Calculated properties

Pt (Fm-3m), close-packed B-type step (triangular microfacet) on the (111) surface, obtained from the unreconstructed stepped (221) surface with single-layer steps and 8.0 Å terraces; RPBE on rescaled PBEsol geometries (remark: the same calculation in r2SCAN+rVV10 missed its lab check); step formation energy E_step per unit cell along the step 229 meV; step formation energy β per unit length 81.1 meV/Å